DFT results

* ordered Al<sub>0.5</sub>Ga<sub>0.5</sub>P (P-4m2), Fe<sub>Al</sub>, 10% Fe-doped: DFT-LDA (remark: doubtful: the moment doesn't fit the electron count, so bands are partly filled on this k-mesh) net spin moment of the cell 3.832 μB, largest spin moment on one atom 2.514 μB
* SrCaAl<sub>2</sub>O<sub>6</sub> (P4/mmm), V<sub>O</sub><sup>×</sup> (site 2 of 2), supercell of 30 atoms: AM05 (remark: doubtful) density of states within about 0.4 eV of the Fermi level 0.477 states/eV per atom
* MoW<sub>2</sub>S<sub>6</sub> (Cm), atomically thin sheet, 1L: HSE06@PBE ionization energy 5.97 eV
* Au<sub>2</sub>PTe<sub>3</sub>I<sub>2</sub> (Pm): PET-OMat-S (machine-learned potential) elastic Debye temperature 125.1 K
* (010)-oriented PdNiSi surface (Amm2), t<sub>film</sub> = 16.9 Å: GGA-PBEsol mean distance to the nearest neighbour 2.326 Å, distance between the film's outermost nuclei 14.87 Å, shortest distance between two atoms 2.232 Å
* (100)-oriented LuNi<sub>2</sub>B<sub>2</sub>C surface (I4/mmm), t<sub>film</sub> = 6.9 Å: MACE-MPA-0 (machine-learned potential) surface energy 2.03 J/m2
* B2AlAsSb2 (P3m1), (11-20) surface, 3.8 Å film: HSE06+D3(BJ) ionization energy 5.59 eV
* Pt<sub>3</sub>NiAl<sub>4</sub> (R3), V<sub>Ni</sub><sup>×</sup>, supercell of 32 atoms: r²SCAN (remark: doubtful) density of states within about 0.4 eV of the Fermi level 0.195 states/eV per atom